ZB gallium monoarsenide, Ir interstitial, charge +2, spin 1/2, about Cs symmetry, nucleus: As with 4 Ga at 2.45 to 2.46 Å, 6.16 Å from the atom with the most spin, mean of 2 alike by r²SCAN on HSE06 geometries -> eQV_zz/h at the ⁷⁵As nucleus 12.8 MHz, integrated spin magnetization in the atom's Voronoi volume 0.018 electrons